DD-PBE0 on HSE06 geometries run on HfO₂ (Pca2₁), Hf vacancy, charge -1, spin 1/2, about C1 symmetry, nucleus: Hf with 7 O at 2.08 to 2.29 Å, 2.97 Å from the atom with the most spin (remark: the state is in doubt; the electron may be partly the host's own) finished: Voronoi spin population of the atom = 0.008 electrons
PBEsol on HSE06 geometries run on c-Si, substitutional Cr dopant, charge -1, spin 3/2, about C3v symmetry, nucleus: Si with 4 Si at 2.34 to 2.36 Å, 5.86 Å from the atom with the most spin, mean of 3 alike finished: Voronoi spin population of the atom = 0.003 electrons
PBEsol on HSE06 geometries run on 4H-SiC, antisite Si on the C sublattice, 4H polytype, charge +1, spin 1/2, on the quasi-cubic site of C, about C1 symmetry, nucleus: Si with 4 C at 1.88 to 1.91 Å, 4.8 Å from the atom with the most spin finished: Voronoi spin population of the atom = 0.017 electrons
HSE06 run on alpha-quartz SiO₂, Al-for-Si substitution complexed with a C-for-Si substitution, charge +1, spin 1, about C1 symmetry, nucleus: Si with 4 O at 1.59 to 1.68 Å, 4.41 Å from the atom with the most spin finished: Voronoi spin population of the atom = -0.011 electrons, l = 0 projected spin population in the atom's PAW sphere = -0.003 electrons, p-orbital spin population in the atom's PAW sphere = -0.009 electrons, integrated d spin density inside the atomic PAW sphere = -0.002 electrons
r²SCAN on HSE06 geometries run on beta-Si₃N₄ (P6₃/m), P-for-Si substitution complexed with a N vacancy, charge -3, spin 1/2, on the N site with 3 Si at a mean 1.74 Å, about Cs symmetry, nucleus: Si with 3 N at 1.75 to 1.77 Å and 1 P at 2.16 Å, 2.16 Å from the atom with the most spin, mean of 2 alike (remark: its atoms moved far from the named sites) finished: Voronoi spin population of the atom = 0.044 electrons